DFT results

[r²SCAN+D3(BJ)-ATM] ZrSSe in Pm, Ta substituting for Zr (next to 4 S and 2 Se), 1 in 8 (remark: doubtful: the moment doesn't fit the electron count, so bands are partly filled on this k-mesh): total magnetization of the cell = 0.796 Bohr magnetons, largest atomic spin magnetic moment = 0.295 Bohr magnetons
[PBEsol] alpha-NaHg, (001) surface, 10.3 Å thick film: work function Φ = 2.78 eV